N at the Σ13 (510)[001] symmetric tilt grain boundary in fcc Cu, one solute atom per 0.98 nm²
functional: GGA-PBEsol
remark: the same calculation in r2SCAN missed its lab check
segregation energy from an interstitial site in bulk Cu (negative if bound) (most stable site): -1.03 eV